compound & space group & case & method & remark & result \\
\hline
Cu2As2O7 & C2/m & -0.8% uniaxial strain along [001] & LDA & doubtful: the run may have ended in a false, metastable or unconverged electronic or spin state & D(E) averaged from about 0.4 eV below to about 0.4 eV above EF 0.395 states/eV per atom; maximum spin magnetic moment on a single atom 0.002 Bohr magnetons \\
HfSrTeO6 & P312, #149 & - & PBEsol & - & static dielectric constant 11 \\